Computed values

YAu₂Ga₂(100) (space group P4/nmm) (10.6 Å thick film) was studied in MS1 (remark: doubtful: it includes the strain energy of another functional's geometry), where its γ_surf equals 1.21 J/m^2.
Within HSE06, SrCuGe(112̄0) (space group P6̄m2) (12.5 Å thick film) (remark: doubtful: it includes the strain energy of another functional's geometry) is found to have a γ_surf of 0.91 J/m^2.
Within HSE06, MgIn₂(010) (space group Cm) (5.0 Å thick film) (remark: doubtful: it includes the strain energy of another functional's geometry) is found to have a γ_surf of 0.50 J/m^2.
Within MACE-MPA-0 (machine-learned potential), the (0001) surface of Ti2VMo2 (space group R-3m) (13.5 Å film) is found to have a γ_surf of 2.33 J/m^2.
Within HSE12s, CoCuSn₄(101) (space group P4/mmm) (10.8 Å thick film) (remark: doubtful: it includes the strain energy of another functional's geometry) is found to have a γ_surf of 0.60 J/m^2.
Within WC, Zr₂N(101̄0) (space group P3̄m1) (11.3 Å thick film) (remark: doubtful: it includes the strain energy of another functional's geometry) is found to have a γ_surf of 2.41 J/m^2.
The (010) surface of Sc6PtSe5 (space group C2/m) (11.5 Å film) was studied in PBEsol, where its γ_surf equals 0.99 J/m^2.
Within LDA, Hf₃ZrCN₂(112̄0) (space group R3m) (8.0 Å thick film) (remark: doubtful: it includes the strain energy of another functional's geometry) is found to have a γ_surf of 3.01 J/m^2.
BaCaZn(110) (space group P4/mmm) (8.2 Å thick film) was studied in HSE06 (remark: doubtful: it includes the strain energy of another functional's geometry), where its γ_surf equals 0.42 J/m^2.
Within PBEsol, Zr₂RhNi₆(001) (space group C2/m) (12.0 Å thick film) is found to have a γ_surf of 2.45 J/m^2.
Within PBEsol, CeFe₂P₂(100) (space group I4/mmm) (7.6 Å thick film) is found to have a γ_surf of 1.95 J/m^2.
Within vdW-DF3-opt1, the (001) surface of CaRhP (space group P213) (12.3 Å film) (remark: doubtful: it includes the strain energy of another functional's geometry) is found to have a γ_surf of 1.49 J/m^2.
Within r2SCAN, Pd₈AuSn₂(100) (space group C2/m) (13.3 Å thick film) is found to have a γ_surf of 1.35 J/m^2.
Within rev-vdW-DF2, RhPtGe₂(100) (space group Pmn2₁) (9.1 Å thick film) (remark: doubtful: it includes the strain energy of another functional's geometry) is found to have a γ_surf of 1.72 J/m^2.
The (110) surface of Pb4SnSSe4 (space group C2/m) (8.1 Å film) was studied in LDA (remark: doubtful: it includes the strain energy of another functional's geometry), where its γ_surf equals 0.50 J/m^2.
Within r2SCAN+SOC, the (010) surface of Ba2N2F (space group C2/c) (6.2 Å film) (remark: doubtful: it includes the strain energy of another functional's geometry) is found to have a γ_surf of 0.65 J/m^2.
LaScPt₂Ge₂(101̄0) (space group P3̄m1) (15.1 Å thick film) was studied in BEEF-vdW (remark: doubtful: it includes the strain energy of another functional's geometry), where its γ_surf equals 1.49 J/m^2.
Within PET-OMat-S (machine-learned potential), L21 TiFe₂Si(110) (8.0 Å thick film) is found to have a γ_surf of 2.59 J/m^2.
La₂PdGa₁₀(101) (space group I4/mmm) (12.9 Å thick film) was studied in WC (remark: doubtful: it includes the strain energy of another functional's geometry), where its γ_surf equals 0.97 J/m^2.
Within PET-OMat-S (machine-learned potential), the (10-11) surface of YTi6Sn4 (space group R-3m) (14.5 Å film) is found to have a γ_surf of 1.48 J/m^2.
Within r2SCAN, the (110) surface of Zr2Ru3PdSi3 (space group Amm2) (7.1 Å film) is found to have a γ_surf of 2.13 J/m^2.
Fr₂PtH₂(100) (space group I4/mmm) (6.6 Å thick film) was studied in r2SCAN, where its γ_surf equals 0.56 J/m^2.
Within PBEsol, TiTa₂(110) (space group I4/mmm) (13.9 Å thick film) is found to have a γ_surf of 2.32 J/m^2.
Within r2SCAN, Mg₂ScSn₃(100) (space group Cmmm) (9.0 Å thick film) is found to have a γ_surf of 0.68 J/m^2.